Computed values

* HfZrMo4O16 [C2/m], +3% axial strain in the [100] direction: PBEsol volume 17 Å³/atom
* Ni5CuAl4 [P4/mmm]: MACE-MPA-0 (machine-learned potential) volume 12 Å³/atom